First-principles data

compound, symmetry, functional, average volume per atom [Å^3/atom]
KP2Po, P21/m, r2SCAN+rVV10, 29.3
tetragonal intermetallic Ti3Mo2Co, P4/mmm, r²SCAN, 14.9